Calculated properties

Calculations on the F-43m SiGe host with gallium incorporated at 3.7% of the germanium lattice positions (8.7×10²⁰ cm⁻³) (chemically ordered alloy, periodic neutral impurities, r2SCAN lattice of the undoped host) with r2SCAN (remark: the same calculation in HSE06 missed its lab check) yield a change in conductivity effective mass on including SOC (pristine host, rigid-band model, same hole density) of 8 %.
With r2SCAN, we obtain for monoclinic β-Ga₂O₃ (C2/m) with 1.67% of the O atoms replaced by Cl (9.5×10²⁰ cm⁻³) (periodic array of neutral dopants, site beside 3 Ga (1 of them tetrahedral), at the undoped r2SCAN lattice) (remark: the same calculation in HSE06 missed its lab check) a change in the electron optical mass on including SOC (rigid bands of the undoped host filled with as many electrons) of 0.0 %.
Calculations on the P-4m2 phase of Si₃Ge with aluminum substituted for 3.12% of its germanium atoms (3.8×10²⁰ dopants per cm³) (chemically ordered alloy, periodic neutral impurities, r2SCAN lattice of the undoped host) with r2SCAN (remark: the same calculation in HSE06 missed its lab check) yield a change in conductivity effective mass on including SOC (pristine host, rigid-band model, same hole density) of 8 %.
With r2SCAN, we obtain for Si3Ge (P-4m2) with As on 2.08% of the Ge sites (2.5×10²⁰ cm⁻³) (ordered alloy, periodic array of neutral dopants, at the undoped r2SCAN lattice) (remark: the same calculation in HSE06 missed its lab check) a change in the electron optical mass on including SOC (rigid bands of the undoped host filled with as many electrons) of 0.0 %.
Calculations on SnO₂ (space group P42/mnm) with 3.12% of the Sn atoms replaced by Sb (8.6×10²⁰ cm⁻³) (neutral dopants arranged periodically, cell fixed to the undoped r2SCAN cell) with r2SCAN (remark: the same calculation in HSE06 missed its lab check) yield a change in the electron optical mass on including SOC (rigid bands of the undoped host filled with as many electrons) of 0.0 %.
Calculations on SnO2 (P42/mnm) with As on 6.25% of the Sn sites (1.7×10²¹ cm⁻³) (periodic array of neutral dopants, at the undoped r2SCAN lattice) with r2SCAN (remark: the same calculation in HSE06 missed its lab check) yield a change in the electron optical mass on including SOC (rigid bands of the undoped host filled with as many electrons) of 0.0 %.
Calculations on SnO2 (P42/mnm) with Mo on 2.08% of the Sn sites (5.7×10²⁰ cm⁻³) (periodic array of neutral dopants, at the undoped r2SCAN lattice) with r2SCAN (remark: the same calculation in HSE06 missed its lab check; dopant states pin the Fermi level, so the carrier count is an estimate) yield a change in the electron optical mass on including SOC (rigid bands of the undoped host filled with as many electrons) of 0.0 %.
With r²SCAN on r²SCAN+rVV10 geometries, we obtain for hexagonal 2H-WSe₂ (P63/mmc) with W sites 2% occupied by V (3.2×10²⁰ dopants/cm³) (bulk layered structure, superlattice of neutral dopant atoms, dopant-free r2SCAN+rVV10 cell parameters) (remark: the same calculation in HSE06 missed its lab check) a change in conductivity effective mass on including SOC (pristine host, rigid-band model, same hole density) of -13 %.
Calculations on monoclinic β-Ga₂O₃ (C2/m) with 1.67% of the Ga atoms replaced by Si (6.3×10²⁰ cm⁻³) (periodic array of neutral dopants, site beside 4 O, at the undoped r2SCAN lattice) with r2SCAN (remark: the same calculation in HSE06 missed its lab check) yield a change in the electron optical mass on including SOC (rigid bands of the undoped host filled with as many electrons) of 0.0 %.
Calculations on C-doped InP (F-43m, 6.25% of P sites substituted, 1.2×10²¹ cm⁻³) (ordered array of charge-neutral dopants, undoped lattice constants from r2SCAN+rVV10) with r2SCAN (remark: the same calculation in HSE06 missed its lab check) yield a change in conductivity effective mass on including SOC (pristine host, rigid-band model, same hole density) of 4 %.
Calculations on the F-43m InAs host with silicon incorporated at 3.12% of the arsenic lattice positions (5.6×10²⁰ cm⁻³) (ordered array of charge-neutral dopants, undoped lattice constants from r2SCAN+rVV10) with r2SCAN (remark: the same calculation in HSE06 missed its lab check) yield a change in conductivity effective mass on including SOC (pristine host, rigid-band model, same hole density) of 24 %.
With r2SCAN, we obtain for the F-43m InP host with selenium incorporated at 3.7% of the phosphorus lattice positions (7.3×10²⁰ cm⁻³) (ordered array of charge-neutral dopants, undoped lattice constants from r2SCAN+rVV10) (remark: the same calculation in HSE06 missed its lab check) a change in the electron optical mass on including SOC (rigid bands of the undoped host filled with as many electrons) of 1 %.